Computed values

The reaction Ru(tmm)(CO)3 → Ru(tmm)(CO)2* + CO* (Ru(tmm)(CO)3 = tricarbonyl(trimethylenemethane)ruthenium) at a full inhibitor layer of diethyl sulfide (bound by Et2S → C4H9S* + ½ H2; 2.7 per nm²) on bare Cu(111) (1.48 nm² cell, gas at 10 Pa) was studied in transition-state theory on r²SCAN+rVV10 (remark: not checked against measurements; the inhibitors move aside, over an unknown barrier; the top may be a constrained point on the way into the layer; with estimated vibrations), where its log10 of the pre-exponential factor for the reaction from the adsorbed state in s⁻¹ at 250 °C equals 13.0 and its log10 of the rate constant from the adsorbed state in s⁻¹ at 250 °C equals 5.7.

Within transition-state theory on r²SCAN+rVV10, the reaction O-H* + Hf(MeCp)2Me2 → O-Hf(MeCp)2Me* + CH4 (Hf(MeCp)2Me2 = dimethylbis(methylcyclopentadienyl)hafnium) at a full inhibitor layer of butanethiol (bound by BuSH + OH* → C4H9S* + H2O; 3.3 per nm²) on amorphous HfO2 with 6.7 OH per nm² (1.19 nm² cell, gas at 10 Pa) (remark: not checked against measurements; a surface atom is drawn up, over an unknown barrier; an unconfirmed saddle; one patch of a glass that a learned potential made; with estimated vibrations) is found to have a log10 of the pre-exponential factor for the reaction from the adsorbed state in s⁻¹ at 250 °C of 11.3 and a log10 of the rate constant from the adsorbed state in s⁻¹ at 250 °C of -9.7.

Within transition-state theory on r²SCAN+rVV10, the reaction Hf(OtBu)4 → Hf(OtBu)3* + OtBu* (Hf(OtBu)4 = tetrakis(tert-butoxo)hafnium) at a full inhibitor layer of butanethiol (bound by BuSH → C4H9S* + ½ H2; 5.7 per nm²), less one molecule per cell, on clean Ru(0001) (1.57 nm² cell, gas at 10 Pa) (remark: not checked against measurements; from a constrained structure, not a true saddle; the inhibitors move aside, over an unknown barrier; with estimated vibrations) is found to have a log10 of the pre-exponential factor for the reaction from the adsorbed state in s⁻¹ at 250 °C of 11.8 and a log10 of the rate constant from the adsorbed state in s⁻¹ at 250 °C of -52.8.

Within transition-state theory on r²SCAN+rVV10, the reaction O-[C3H9Si]* + MoO2Cl2 → O-MoOCl2(O[C3H9Si])* at a full inhibitor layer of (diethylamino)trimethylsilane (bound by SiMe3(NEt2) + H* → SiC3H9* + C4H11N; 2.8 per nm²) on amorphous SiO₂ film surface with an areal OH density of 4.1/nm² (1.45 nm² cell, gas at 10 Pa) (remark: not checked against measurements; one patch of a glass that a learned potential made; the slab has a lower form; with estimated vibrations) is found to have a log10 of the pre-exponential factor for the reaction from the adsorbed state in s⁻¹ at 400 °C of 11.1 and a log10 of the rate constant from the adsorbed state in s⁻¹ at 400 °C of 1.5.

Within transition-state theory on r²SCAN+rVV10, the reaction [C5H7O2]* + RuCp2 → C5H5* + [C5H7O2]Ru(C5H5)* (RuCp2 = bis(cyclopentadienyl)ruthenium) at a full inhibitor layer of acetylacetone (enol) (bound by Hacac → C5H7O2* + ½ H2; 3.4 per nm²), less one molecule per cell, on bare TiN(100) slab (1.78 nm² cell, gas at 10 Pa) (remark: not checked against measurements; from a constrained structure, not a true saddle; with estimated vibrations) is found to have a log10 of the pre-exponential factor for the reaction from the adsorbed state in s⁻¹ at 250 °C of 12.8 and a log10 of the rate constant from the adsorbed state in s⁻¹ at 250 °C of -35.3.

The reaction [C8H18O3P]* + Mo(CO)6 → [C8H18O3P]Mo(CO)5* + CO at a full inhibitor layer of octylphosphonic acid (bound by OctPO3H2 → PC8H18O3* + ½ H2; 5.4 per nm²), less one molecule per cell, on clean W(110) (1.48 nm² cell, gas at 10 Pa) was studied in transition-state theory on r²SCAN+rVV10 (remark: not checked against measurements; from a constrained structure, not a true saddle; the reference layer relaxed to a lower form; with estimated vibrations), where its log10 of the pre-exponential factor for the reaction from the adsorbed state in s⁻¹ at 250 °C equals 10.0 and its log10 of the rate constant from the adsorbed state in s⁻¹ at 250 °C equals -39.2.

Within transition-state theory on r²SCAN+rVV10, the reaction RuO4 → RuO4* (in which the surface's Si-N bond parts) at a full inhibitor layer of butanoic acid (bound by nPrCOOH + NH2* → C4H7O2* + NH3; 4.3 per nm²), less one molecule per cell, on amorphous Si₃N₄ surface with 4.3 NH₂ nm⁻² and 4.3 NH nm⁻² (1.16 nm² cell, gas at 10 Pa) (remark: not checked against measurements; from a constrained structure, not a true saddle; its edge-sharing tetrahedra may be unusually reactive; one patch of a glass that a learned potential made; other bonds change too; the slab has a lower form; with estimated vibrations) is found to have a log10 of the pre-exponential factor for the reaction from the adsorbed state in s⁻¹ at 250 °C of 12.3 and a log10 of the rate constant from the adsorbed state in s⁻¹ at 250 °C of -31.5.

The reaction O-H* + Ru(EtCp)2 → O-Ru(EtCp)* + EtCpH (Ru(EtCp)2 = bis(ethylcyclopentadienyl)ruthenium) at a full inhibitor layer of butylphosphonic acid (bound by BuPO3H2 + OH* → PC4H10O3* + H2O; 5.4 per nm²) on amorphous Al₂O₃ film surface with an areal OH density of 7.2/nm² (1.11 nm² cell, gas at 10 Pa) was studied in transition-state theory on r²SCAN+rVV10 (remark: not checked against measurements; from a constrained structure, not a true saddle; one patch of a glass that a learned potential made; the reference layer relaxed to a lower form; the slab has a lower form; with estimated vibrations), where its log10 of the pre-exponential factor for the reaction from the adsorbed state in s⁻¹ at 250 °C equals 11.9 and its log10 of the rate constant from the adsorbed state in s⁻¹ at 250 °C equals -106.2.